## IrIn6O12 [R-3], +1% uniaxial strain along [0001]
r2SCAN results
energy relative to the unstrained cell: 0.631 meV/atom
uniaxial stress, positive in tension: 1.826 GPa

## Y2Ni4AlSi3 [P-4m2], +1.6% biaxial strain in the (001) plane
BEEF-vdW results
energy relative to the unstrained cell: 3.833 meV/atom
mean in-plane stress, positive in tension: 2.615 GPa